Calculated properties

[DFT-PBEsol] Ba1 S5 Sn1 Sr3 [#8]: formation energy = -1.8 eV/atom
[DFT-PBEsol] O5 Ta2 [#65], Sn replacing Ta, 1 in 8 (remark: doubtful): net spin moment of the cell = 0.060 μB, largest spin moment on one atom = 0.004 μB
[DFT-r2SCAN] LiNbO3-type ZnTiO3 [R3c], V substituting for Ti, 1 in 8: lattice constant a = 5.077 Å, lattice constant c = 13.72 Å, change in volume per atom = -0.467 %
[DFT-HSE06] Hf1 Nb1 Rh6 [#187], Ru replacing Rh (site 2 of 2), 1 in 18: substitution energy = 0.7 eV
[DFT (LDA)] Au2 Y1(0 0 1) surface [#139], 17.9 Å film: density of states within about 0.2 eV of the Fermi level = 0.531 states/eV per atom
[HSEsol] Mo1 S8 Ta2 W1 [#187]: density of states within about 0.4 eV of the Fermi level = 0.259 states/eV per atom
[PET-OMat-S (machine-learned potential)] Ca1 Mn1 Ru1 Si2(1 0 0) surface [#119], 4.0 Å film: surface energy = 1.6 J/m2
[DFT-HSE06] Ca2Pd6Si [R-3m], Ge substituting for Si, 1 in 4: density of states within about 0.4 eV of the Fermi level = 0.199 states/eV per atom
[DFT-r2SCAN] Sc4Ag2ZnAl [R-3m], neutral Al vacancy, 32-atom cell: largest shift of a host atom = 0.099 Å
[PET-OMat-S (machine-learned potential)] C3 Cd2 Hg1 N6 [#12]: volume = 14 Å³/atom
[DFT-PBEsol] Li2 S4 Si1 Zn1 [#5]: onset of strong absorption (10 per μm) = 4.078 eV, reflectance at 589 nm = 17.64 %, refractive index at 589 nm = 2.449, extinction coefficient at 589 nm = 0.000, refractive index at 193 nm = 2.368, extinction coefficient at 193 nm = 1.496
[DFT-PBEsol] Ba6PtAs2 [C2/m], (010) surface, 4.6 Å film: mean distance to the nearest neighbour = 2.962 Å, distance between the film's outermost nuclei = 4.122 Å, shortest distance between two atoms = 2.905 Å
[DFT-r2SCAN] C1 Ni1 Pt1 Y2 [#123]: lattice constant a = 4.955 Å, lattice constant c = 3.596 Å
[HSEsol] As1 N1 V3(1 1 0) surface [#63], 11.7 Å film (remark: doubtful: the cells may differ in a second way, such as a distortion that only some of them made, so their differences needn't come from the stated change): density of states within about 0.2 eV of the Fermi level = 0.381 states/eV per atom
[MACE-MPA-0+D3(BJ) (machine-learned potential)] LaHBr2 [P63/mmc]: formation energy = -1.9 eV/atom
[DFT-PBEsol] LaPtAl [Pnma]: lattice constant a = 7.228 Å, lattice constant b = 4.499 Å, lattice constant c = 7.797 Å, density = 9.456 g/cm³, mean distance to the nearest neighbour = 2.705 Å, shortest distance between two atoms = 2.601 Å
[DFT-HSE06] WRh2Cu [I4/mmm], (100) surface, 9.6 Å film (remark: doubtful: it includes the strain energy of another functional's geometry): surface energy = 2.8 J/m2
[WC] As2 S2 Se1, P replacing As (site 2 of 2) in a sheet, 1 in 8 (remark: doubtful): electron affinity = 3.4 eV
[DFT-HSE06] Pd3 Ti1 [#139], neutral Pd monovacancy (site 1 of 2), 32-atom cell, Pd-rich (remark: doubtful: it includes the strain energy of another functional's geometry): formation energy = 1.9 eV
[DFT-r2SCAN] Al1 O4 W1 [#65], Au replacing W, 1 in 4: density of states within about 0.4 eV of the Fermi level = 0.190 states/eV per atom
[DFT-PBEsol] Al1 As5 In7 Sb3 [#6], neutral In monovacancy (site 7 of 7), 32-atom cell, from the pure elements: formation energy = 2.3 eV
[DFT-HSE06] Co5 Nb5 Pt1 Ru1 [#44] (remark: doubtful: it includes the strain energy of another functional's geometry): energy of mixing from Nb5Ru6Pt and Nb5Co6Pt in the Immm structure = -391.5 meV/atom
[DFT-HSE06] grattarolaite (Fe3PO7) (remark: not the ground state; doubtful): computed widest gap near the Fermi level = 0.942 eV, computed gap between filled and empty levels = 0.272 eV
[DFT-PBEsol] L10 VIr [#123], Ge replacing Ir, 1 in 16: density of states within about 0.4 eV of the Fermi level = 0.971 states/eV per atom